First-principles data

DFT (PBE) predicts that CsPbBr2I (Amm2) (+1.5% uniaxial strain along [100]) has a mean electron mass of 0.22 m_e.
DFT (PBE) gives ordered GaP0.6As0.4 (R3m) a mean electron mass of 0.06 m_e.
DFT-LDA predicts that GeBiSbTe4 (R-3m) (+1% uniaxial strain along [1-100]) has a mean electron mass of 0.10 m_e.
DFT-LDA gives ordered Sn0.25Ge0.75O2 (C2/m) (+1% [001] uniaxial strain) a mean electron mass of 0.23 m_e.
DFT (PBE) gives Cd6S5Se (P3m1) a mean electron mass of 0.10 m_e.
DFT (PBEsol) predicts that ordered Ge0.5Si0.5O2 (Cmmm) (-1.6% [100] uniaxial strain) has a mean electron mass of 0.35 m_e.
PBE+D3 gives CsLaAu4O8 (I-4) a mean electron mass of 1.53 m_e.
GLLB-SC gives ScGaO3 (R32) a mean electron mass of 0.45 m_e.
WC gives KBiZr2O6 (C2/m) a mean electron mass of 1.30 m_e.
DFT (r2SCAN) gives GeZrO4 (Cmmm) a mean electron mass of 0.40 m_e.
DFT (PBE) predicts that Sr2BiAsO6 (I4/m) (-3% biaxial strain in the (001) plane) has a mean electron mass of 0.50 m_e.
DFT (r2SCAN) gives AlB2N3 (Cmc2_1) (at p = 16 GPa) a mean electron mass of 0.83 m_e.
DFT (PBE) predicts that Sc2InN3 (P-3m1) (+2% [0001] uniaxial strain) has a mean electron mass of 0.51 m_e.
WC predicts that InGaAl4P6 (C222) (+1.5% uniaxial strain along [010]) (remark: doubtful) has a mean electron mass of 0.35 m_e.
DFT-LDA predicts that BST50 (BaSrTi2O6) (P4/mmm) ((001) biaxial strain, ε = +1.5%) has a mean electron mass of 0.55 m_e.
GLLB-SC gives Na2H2SbCl (Pm) a mean electron mass of 0.27 m_e.
GLLB-SC predicts that PZT 50/50 (Pb2ZrTiO6) (P4mm) ((100) biaxial strain, ε = -3%) (remark: doubtful) has a mean electron mass of 0.45 m_e.
DFT (PBE) predicts that In4Ga3AlN8 (Pm) ([001]–[010] shear strain: +3%) has a mean electron mass of 0.07 m_e.
DFT-LDA gives Al4Ge (R-3m) (remark: doubtful) a mean electron mass of 0.22 m_e.
DFT (r2SCAN) gives a sheet of WSeTe a mean electron mass of 0.35 m_e.
mBJ predicts that ordered PbS0.75Se0.25 (P2/c) (remark: doubtful) has a mean electron mass of 0.22 m_e.
DFT (PBEsol) gives K2HF (P4/mmm) ((110) biaxial strain, ε = +3%) a mean electron mass of 0.73 m_e.
DFT (PBEsol) gives cubic SrZrO3 (Pm-3m) a mean electron mass of 0.48 m_e.
DFT (r2SCAN) gives zirconia (ZrO2) (Ccce) (at the lattice parameters of TiO2) a mean electron mass of 1.09 m_e.